First-principles data

rearranged form of amorphous InGaZnO4 with OH, then modified (added HF: 5.2 per nm²), recoil ejection of Zn(OH2) from the surface, kick along the outward normal to the group Zn(OH2) as a whole, which has 2 Zn-O and 2 Zn-F bonds to the surface and whose Zn lies 2.09 Å below the highest atom, 1.16 nm² cell at 0 K, one trajectory after a recoil of 14.45 eV, the departing fragment being the kicked atoms with any ligands that hung on them, less any that have broken away / r²SCAN molecular dynamics (remark: may be off, as the trajectory didn't conserve energy well; a learned potential made the glass) / restoring force on the departing fragment at 8.8 fs: 1.98 eV/Å / restoring force on the departing fragment at 17.8 fs: 3.39 eV/Å / restoring force on the departing fragment at 28.3 fs: 4.76 eV/Å / restoring force on the departing fragment at 38.8 fs: 5.40 eV/Å / restoring force on the departing fragment at 52.3 fs: 5.23 eV/Å / restoring force on the departing fragment at 68.8 fs: 4.32 eV/Å